Ti2CAs (P63/mmc) was studied in r2SCAN, where its RMS Fermi velocity vF,rms equals 3.70 10⁵ m/s, its Drude plasma frequency for E ∥ a equals 3.72 eV, its b-axis plasma energy ħω_p equals 3.72 eV and its ħω_p,c equals 4.95 eV.